First-principles data

Crystal & Space group & Theory & Computed direct band gap [eV] \\
\hline
MnLi2S2 & No. 72 & r2SCAN & 2.73 \\